Task: estimate the LDA result for CdAlBiTe in R3m.
Answer: average volume per atom 32.0 Å³/atom